- hexagonal NbMo₂Se₂Te₄ in P6̄m2: optB88-vdW computed energy gap 0.00 eV
- tetragonal WCrN in P4/nmm: DFT (PBEsol) computed energy gap 0.00 eV
- tetragonal Hf₂ZrRh in P4/mmm: HSE06 hybrid DFT computed energy gap 0.00 eV
- PbMgSe2 in R3m: HSE06 hybrid DFT computed energy gap 2.03 eV
- monoclinic Sn₂PbGeSe₂Te₂ in Pm, +1.6% (001) biaxial strain: SCAN computed energy gap 0.48 eV
- trigonal KCdSbCl₆ in P312, -3% (0001) biaxial strain: DFT (PBEsol) computed energy gap 3.41 eV
- AlPS3Se in P1, +0.8% biaxial strain in the (001) plane: HSE06 hybrid DFT computed energy gap 3.06 eV
- rhombohedral ZrS₂ in R3̄m, at p = 1.5 GPa: TASK computed energy gap 1.31 eV; vs experiment: ZrS2 (phase not stated) at ambient pressure: band gap 1.68 eV (indirect)
- monoclinic Cu₂CdSiSSe₃ in Cm, +1.6% axial strain along [100] at fixed cross-section: TM computed energy gap 0.64 eV
- rock-salt LaO in Fm-3m, +3% biaxial strain in the (001) plane, other dimensions held: HSE06 hybrid DFT computed energy gap 0.00 eV; vs experiment: unstrained LaO (NaCl type, Fm-3m): band gap 0 eV (metallic, no gap)
- LiSnN in P63mc: vdW-DF3-opt1 computed energy gap 1.02 eV
- orthorhombic CoGe₂ in Cmce: OFR2 computed energy gap 0.00 eV; vs experiment: CoGe2 (phase not stated): band gap 0 eV (metallic, no gap)